Calculated properties

## PrCrGe3 (P63/mmc)
PBE results
E_form: -0.39 eV/atom